Calculated properties

1. LiPd6Te in I4/mmm: r²SCAN, harmonic r2SCAN-calculated lowest optical vibrational frequency at Γ (minus sign for imaginary modes) 97 1/cm, highest optical phonon frequency at the Gamma point calculated with r2SCAN without LO/TO splitting 366 1/cm, r2SCAN frequency of the softest cell-doubling mode (imaginary shown as negative) 52 1/cm, r²SCAN minimum phonon frequency (negative if imaginary, otherwise set to 0) 0 1/cm, ω_max (r2SCAN) 374 1/cm, ⟨ωph⟩ (r2SCAN) 154 1/cm